Calculated properties

When monoclinic SrSnVO5 in C2/c, #15 is calculated with HSE06, the electronic permittivity is 3.80, the refractive index is 1.95, the birefringence is 0.121, the reflectance below the gap is 0.104 and the electronic polarisability is 12.7 Å³ per formula unit.
When trigonal MgRhAsO6 in P-31c, #163 is calculated with PBEsol+U, the electronic permittivity is 38.5, the ionic permittivity is 11.6, the refractive index is 6.21, the birefringence is 3.062, the reflectance below the gap is 0.522 and the electronic polarisability is 20.7 Å³ per formula unit.
When TlPrTe2 in R-3m is calculated with r2SCAN and r2SCAN+rVV10, the electronic permittivity is 9.08, the ionic permittivity is 11.4, the refractive index is 3.01, the birefringence is 0.000, the reflectance below the gap is 0.252 and the electronic polarisability is 25.3 Å³ per formula unit.
When triclinic BaIrO4 in P-1, #2 is calculated with r2SCAN and HSE06 (remark: has imaginary modes), the electronic permittivity is 4.33, the refractive index is 2.08, the birefringence is 0.547, the reflectance below the gap is 0.123, the electronic polarisability is 12.4 Å³ per formula unit and the highest polar longitudinal frequency is 816 cm-1.